- MoNi (P4/mmm): GGA-PBE DOS within ~0.2 eV of EF 1.105 states/eV per atom, Fermi-surface average of vF 3.801 10⁵ m/s